Q: What does DFT (PBEsol) give for Sc2YLaO6(010) (#8) (3.5 Å slab)?
A: The electron affinity (EA) is 2.32 eV.

Q: What does r2SCAN meta-GGA give for the (11-20) surface of rhombohedral Al4C3 (R-3m) (6.6 Å film)?
A: The electron affinity (EA) is 3.14 eV.

Q: What does DFT (PBEsol) give for rutile-type silica(001) (4.0 Å slab)?
A: The electron affinity (EA) is 5.00 eV.
In experiments on SiO2 (phase not stated), the electron affinity is 0.9 eV.

Q: What does PBE+D3(BJ) give for a nanosheet of BiSbTe3 (#160) (3-layer stack) (remark: doubtful)?
A: The electron affinity (EA) is 4.33 eV.

Task: estimate the DFT (PBE) result for zinc germanium nitride(11-20) (#160) (4.8 Å slab).
Answer: electron affinity (EA) 5.01 eV

Q: What does rev-vdW-DF2 give for a nanosheet of trigonal GST124 (2-layer stack)?
A: The electron affinity (EA) is 4.38 eV.

Q: What does r²SCAN+rVV10 give for a nanosheet of 2H-tin disulfide (4-layer stack)?
A: The electron affinity (EA) is 5.22 eV.
Experiment gives SnS2 (P-3m1) an electron affinity of 4.16 eV (single crystal, 300 K, slight surface contamination, possible band bending, XPS and IPES).

Q: What does r2SCAN meta-GGA give for the (11-20) surface of BaAgAs (P63/mmc) (6.8 Å film)?
A: The electron affinity (EA) is 3.48 eV.

Q: What does DFT-LDA give for a nanosheet of zirconium disulfide (#164) (5-layer stack)?
A: The electron affinity (EA) is 5.68 eV.

Task: estimate the PBE+D3 result for a sheet of Bi4AsTe4Cl (C2/m) (2 layers).
Answer: electron affinity (EA) 4.62 eV

Task: estimate the HSE06 hybrid DFT result for Pb2SSe(11-20) (#166) (4.3 Å slab).
Answer: electron affinity (EA) 2.98 eV

Task: estimate the PBE+D3(BJ) result for Al2PAs(11-20) (#160) (5.9 Å slab).
Answer: electron affinity (EA) 4.90 eV